According to MACE-MPA-0 (machine-learned potential), a sheet of SnGe2S5Se (remark: doubtful: the cell and its end members may not have kept one structure) has a mixing energy relative to isostructural Sn₃S₅Se and Ge₃S₅Se sheets of -0.252 meV/atom.